First-principles data

Compound; Space group; Method; Result
Ge3 Sm2 Zn6; P-62m; r2SCAN; "field gradient Vzz (Ge) 3.43 ×10²¹ V/m²; field gradient's asymmetry (Ge) 0.32; quadrupole coupling size (Ge) 16.2 MHz; highest NQR line (Ge) 2.69 MHz"
Co3 Ni1; P6₃/mmc; r2SCAN; "field gradient Vzz (Co) 0.47 ×10²¹ V/m²; field gradient's asymmetry (Co) 0.84; quadrupole coupling size (Co) 4.79 MHz; highest NQR line (Co) 0.949 MHz"
Ga5 Gd3 O12; Ia-3d; r2SCAN; "field gradient Vzz (Gd) -9.22 ×10²¹ V/m²; field gradient's asymmetry (Gd) 0.68; quadrupole coupling size (Gd) 283 MHz; highest NQR line (Gd) 152 MHz; field gradient Vzz (O) 6.22 ×10²¹ V/m²; field gradient's asymmetry (O) 0.62"
Al2 Ti1 Zr1; P4/mmm; r2SCAN; "field gradient Vzz (Zr) 2.68 ×10²¹ V/m²; field gradient's asymmetry (Zr) 0.00; quadrupole coupling size (Zr) 11.4 MHz; highest NQR line (Zr) 3.43 MHz; field gradient Vzz (Ti) 2.84 ×10²¹ V/m²; field gradient's asymmetry (Ti) 0.00"
Ca4 Cu1 Mg1; F-43m; r2SCAN; "field gradient Vzz (Mg) -0.50 ×10²¹ V/m²; field gradient's asymmetry (Mg) 0.00; quadrupole coupling size (Mg) 2.40 MHz; highest NQR line (Mg) 0.721 MHz; field gradient Vzz (Cu) 2.82 ×10²¹ V/m²; field gradient's asymmetry (Cu) 0.00"
Cu1 Pd3 Sc2; P-3m1; r2SCAN; "field gradient Vzz (Cu) -0.65 ×10²¹ V/m²; field gradient's asymmetry (Cu) 0.00; quadrupole coupling size (Cu) 3.46 MHz; highest NQR line (Cu) 1.73 MHz"
CsYP2Se5S2; C2; r2SCAN+rVV10; "field gradient Vzz (Cs) -4.23 ×10²¹ V/m²; field gradient's asymmetry (Cs) 0.56; quadrupole coupling size (Cs) 0.351 MHz; highest NQR line (Cs) 0.073 MHz; field gradient Vzz (Y) 2.14 ×10²¹ V/m²; field gradient's asymmetry (Y) 0.03"
Al3 Cr1 Ti4; P4/mmm; r2SCAN; "field gradient Vzz (Cr) 4.34 ×10²¹ V/m²; field gradient's asymmetry (Cr) 0.00; quadrupole coupling size (Cr) 15.7 MHz; highest NQR line (Cr) 7.86 MHz"
F3 K1 Rb1; Imma; r2SCAN; "field gradient Vzz (Rb) 5.46 ×10²¹ V/m²; field gradient's asymmetry (Rb) 0.93; quadrupole coupling size (Rb) 17.6 MHz; highest NQR line (Rb) 10.0 MHz; field gradient Vzz (K) 1.08 ×10²¹ V/m²; field gradient's asymmetry (K) 0.78"
Ba2 Cu1 Pd4 Sn3; P-4m2; r2SCAN; "field gradient Vzz (Ba) 2.14 ×10²¹ V/m²; field gradient's asymmetry (Ba) 0.95; quadrupole coupling size (Ba) 12.2 MHz; highest NQR line (Ba) 6.97 MHz; field gradient Vzz (Cu) 2.10 ×10²¹ V/m²; field gradient's asymmetry (Cu) 0.00"
Ba2 K4 P4 Sn1; Cc; r2SCAN+rVV10; "field gradient Vzz (Sn) -3.45 ×10²¹ V/m²; field gradient's asymmetry (Sn) 0.76"
Ba2RhBi6; P-3m1; r2SCAN+rVV10; "field gradient Vzz (Bi) 37.5 ×10²¹ V/m²; field gradient's asymmetry (Bi) 0.03; quadrupole coupling size (Bi) 382 MHz; highest NQR line (Bi) 63.7 MHz"